When an O atom (bonded to 1 In, 1 Ga and 1 Zn at 1.87 to 2.10 Å) in amorphous-phase InGaZnO$_{4}$ (defect-free, quenched sample 2) is calculated with HSE06 on r2SCAN geometries (remark: such values missed their lab check; a learned potential made the glass), the ¹⁷O quadrupolar coupling constant C_Q is 3.63 MHz.